Calculated properties

Formula & Symmetry & Case & Functional & Remark & Result \\
\hline
beta-Ga$_{2}$O$_{3}$ & - & Ir$_\text{Ga}$, charge +2, spin 1, on the Ga site with 6 O at a mean 2.00 Å, about Cs symmetry, nucleus: Ir with 6 O at 1.91 to 2.01 Å, part of the defect and with the most spin & r²SCAN on HSE06 geometries & transition-metal guests' couplings missed their lab check; the orbital term is left out, and may be large; the isotropic part lacks core polarization; in a test radical the isotropic part was over 25% off the all-electron value & anisotropic ¹⁹³Ir hyperfine constant b (A∥ = a + 2b) 9.07 MHz \\
OH-terminated α-cristobalite SiO$_{2}$(101) with 4.9 single Si-OH groups per nm² & - & band of the O-H stretch of OH bonded to Zn (one mode per cell) at the reacting site before the step Zn-O-H* + Hf(NMe2)4 → Zn-O-Hf(NMe2)3* + HNMe2 (earlier: ZnMe2 binds at O-H and loses Me as CH4, then H2O replaces the grafted group's Me with OH, releasing CH4), 1.6 nm² cell & r²SCAN+rVV10 & - & d$_{avg}$ of the bonds involved in the stretching mode 0.960 Å; bond-parallel Cartesian force constant k$_{∥}$ between the two bonded atoms 50.6 eV/Å² \\
amorphous In-Ga-Zn oxide (In:Ga:Zn = 1:3:2) & - & O atom (neighbours Ga at 1.90 Å (which has 4 O), Zn at 2.10 Å (4 O), In at 2.22 Å (5 O), In at 2.26 Å (6 O); 2.76 Å from the defect) at an O vacancy (charge +2; the missing O was bonded to 2 In, 1 Ga and 1 Zn; nearest metals Zn at 2.2 Å, In at 2.3 Å, In at 2.3 Å, Ga at 2.9 Å and Ga at 3.2 Å) & LAK ΔSCF on r²SCAN geometries & not checked against measurements; a learned potential made the glass; without the cell's charged background, about 0.2 eV higher per unit of positive charge & XPS chemical shift ΔE$_{b}$ of the O 1s level relative to its mean in the defect-free film 0.09 eV \\
Si & - & (In$_\text{Si}$ + Au$_\text{Si}$) complex, charge 0, spin 1, about C3v symmetry, nucleus: Si with 4 Si at 2.35 to 2.36 Å, 7.73 Å from the atom with the most spin, mean of 6 alike & DFT-HSE06 & the ground state is unsure; the isotropic part lacks core polarization & ²⁹Si isotropic hf coupling (A$_{xx}$ + A$_{yy}$ + A$_{zz}$)/3 -2.75 MHz; axial component b of the ²⁹Si hyperfine tensor (A∥ = a + 2b) -0.90 MHz \\
Ge(001)-2×1 with all other surface sites capped by H & - & gain peak (mostly the symmetric stretch of H bonded to B and Ge) in the infrared difference spectrum (after less before, reacting groups only, field normal to the surface, 20 cm-1 line width) of the step B2H6(g) → BH3* + BH3(g) (at the two atoms of one dimer (bare Ge and bare Ge)), 2.6 nm² cell & r²SCAN+rVV10 & the product may have lower forms & harmonic vibrational wavenumber ν̃ 1537 cm⁻¹ \\
cubic ordered Ga$_{0.75}$Al$_{0.25}$P & P$\bar{4}$3m, no. 215 & Mg$_\text{i}$, an ordered alloy & DFT-r2SCAN & - & distance between Mg and its nearest neighbor P in the 0 charge state 2.37 Å \\
amorphous gallium-zinc oxide (5:1 Ga:Zn) & - & O atom (bonded to 1 Ga and 2 Zn; 3.36 Å from the defect) at an O vacancy holding one H (charge -1; as H on metal; the missing O was bonded to 3 Ga and 1 Zn; nearest metals Ga at 1.6 Å, Ga at 1.7 Å, Ga at 2.3 Å, Zn at 2.6 Å and Ga at 3.4 Å) & LAK on r²SCAN geometries & such values missed their lab check; a learned potential made the glass; metals trap two of the electrons & C_Q (e²qQ/h) of ¹⁷O 4.64 MHz \\
Ti on Al sites at the coincidence-matched interface of bilayer graphene with Al$_{3}$Sc(111) & - & one solute atom per 0.87 nm², matched at 3:16 surface cells, rotated by 30°, graphene strained by 1.8% and 1.8% & rev-vdW-DF2 & not checked against measurements; an idealized interface, with no sites tried inside the graphene & minimum segregation energy over all sites, relative to a substitutional site in bulk Al$_{3}$Sc (negative if bound) 0.07 eV \\
theta-Al2O3 & C2/m & Hf on Al's site next to Mg on Al's site, charge +1, spin 1/2, on the Al site with 6 O at a mean 1.93 Å and the Al site with 6 O at a mean 1.93 Å, about C1 symmetry, nucleus: Mg with 6 O at 1.97 to 2.09 Å, part of the defect, 2.08 Å from the atom with the most spin & DFT-HSE06 & HSE06, which gave the structure, may spread the hole too far; the isotropic part lacks core polarization & A$_{iso}$(²⁵Mg) 1.97 MHz; axial component b of the ²⁵Mg hyperfine tensor (A$_{∥}$ = A$_{iso}$ + 2b) -0.26 MHz \\
amorphous phase of Nb$_{2}$O$_{5}$ & - & one triplet O2 molecule, at one cell's bottleneck, in a ring of 7 Nb and 7 O atoms, centred 2.05 Å from the nearest atom of the undisturbed glass, closest contact O to O 2.31 Å, at the transition state & r²SCAN+rVV10 & a learned potential made the glass; bonds of the glass change; the search can miss sites where the gas takes an electron or reacts & rigid-host harmonic ω$_{max}$ of the guest 1620 cm⁻¹; 2nd highest harmonic eigenfrequency of the guest with the glass immobilised 330 cm⁻¹; 3rd highest harmonic frequency from the guest-only partial Hessian 300 cm⁻¹; 4th highest harmonic frequency from the guest-only partial Hessian 240 cm⁻¹; 5th highest harmonic frequency from the guest-only partial Hessian 200 cm⁻¹ \\
amorphous gallium-zinc oxide (2:1 Ga:Zn) & - & O atom (bonded to 2 Ga and 1 Zn; 3.54 Å from the defect) at interstitial H (charge -1; as H on metal; nearest metals Ga at 1.6 Å, Ga at 3.3 Å, Ga at 3.4 Å, Ga at 3.5 Å and Ga at 3.5 Å) & DFT-r2SCAN & such values missed their lab check; a learned potential made the glass; usually not the lowest form at this charge & C_Q (e²qQ/h) of ¹⁷O 4.67 MHz; quadrupolar asymmetry parameter η$_{Q}$ 0.67 \\
amorphous indium-gallium oxide (1:5 In:Ga) & - & O atom (bonded to 3 Ga; 3.46 Å from the defect) at interstitial H (charge +1; as a hydroxyl; nearest metals Ga at 2.4 Å, Ga at 2.5 Å, Ga at 2.6 Å, Ga at 3.0 Å and Ga at 3.4 Å) & DFT-r2SCAN & such values missed their lab check; a learned potential made the glass & C_Q (e²qQ/h) of ¹⁷O 5.66 MHz; quadrupolar asymmetry parameter η$_{Q}$ 0.34 \\
the reaction Ru(cod)(CO)3* → Ru(CO)3* + cod* on Ru(0001) precovered with 1.3 cod per nm² & - & 1.59 nm² cell, cod: 1,5-cyclooctadiene & optB88-vdW//rev-vdW-DF2 & the same calculation in rev-vdW-DF2 missed its lab check on clean surfaces' barriers; only an estimate, as no saddle converged & apparent activation energy relative to the gas-phase reactant -1.19 eV; ΔE$_{TS}$ relative to the clean surface (gas-phase reference for both) 0.53 eV \\
beta-Si$_{3}$N$_{4}$ & - & (Ge$_\text{Si}$ + Ge$_\text{Si}$) complex, charge -1, spin 1/2, about C1 symmetry, nucleus: Ge with 4 N at 1.87 to 1.93 Å, part of the defect and with the most spin & PBEsol on HSE06 geometries & this charge is never the stable one; the isotropic part lacks core polarization & isotropic hyperfine coupling A$_{iso}$ of the ⁷³Ge nucleus -553 MHz; uniaxial part (A∥ − A$_{iso}$)/2 of the Ge-73 hyperfine tensor -8.44 MHz \\
orthorhombic (Pca2_1) Hf$_{0.5}$Zr$_{0.5}$O$_{2}$(001) ferroelectric capacitor with W(110) electrodes at zero bias & - & 8 cation planes thick, ordered alloy, bcc W strained to fit the film, abrupt single-domain model, polarization counted from cubic fluorite, with 1/2 H added for each outermost cation at its top interface & LDA on r²SCAN+rVV10 geometries & not checked against measurements; such voltages were far off in lab checks, mostly with the wrong sign & built-in voltage V$_{bi}$ (top minus bottom electron barrier, D = 0) 0.02 V \\
InP & - & Nb$_\text{In}$, charge +2, atom: P with 1 Nb at 2.40 Å and 3 In at 2.66 Å, 2.4 Å from the defect & HSE06 ΔSCF on r²SCAN geometries & such values missed their lab check, which had only other elements; one k-point can split like atoms by about 0.3 eV & change in phosphorus 2p binding energy from its perfect-crystal value 0.67 eV \\